Simulation summary

r2SCAN on r2SCAN+rVV10 geometries predicts that a surface Cu atom (bonded to 7 Cu, and to Zn of the adsorbate; level with the adsorbate-free surface's top heavy atom; one of 4 alike) beside the adsorbed product of the step ZnEt2 → ZnEt* + Et* on adsorbate-free Cu (110) facet (coverage 0.93 per nm²) (remark: the product may have lower forms) has a Bader charge of Cu (ground state) of -0.03 e and a Bader charge of Cu (with the core hole, counting its charge) of 0.41 e.